Simulation summary

rev-vdW-DF2 predicts that CH₃CH(CH₃)OH on acac-precovered Mo(110) (2.3 acac/nm²) (1.75 nm² cell, acac: acetylacetonate) (remark: the layer has a lower arrangement that the search missed) has a shortest adsorbate-to-substrate O–Mo bond distance of 2.38 Å, a r(C–C) within the adsorbate of 1.51 Å and a r(C–O) within the adsorbate of 1.49 Å.